Computed values

1. substitutional Mn on an Mo site at the coincidence interface between tetragonal MoSi<sub>2</sub>(110) and Si-terminated cubic 3C-SiC(111), areal solute density 1/0.71 nm⁻², commensurate 4:9 surface cells, θ = 0.1°, ε(SiC) = -2%, -2.3%: r2SCAN (remark: not checked against measurements; an idealized interface, with no sites tried inside the SiC; includes a transfer of charge that parted faces wouldn't have) E<sub>seg</sub> at the SiC fracture surface vs. a bulk MoSi<sub>2</sub> substitutional site (negative = bound) 0.17 eV